Calculated properties

## Mg<sub>2</sub>PdSn<sub>2</sub> (space group No. 141), (0 0 1) slab, 4.9 Å slab
HSE results
theoretical energy band gap: 0.0 eV

## MgTiAu<sub>4</sub> (space group No. 123)
HSE12s results
theoretical energy band gap: 0.0 eV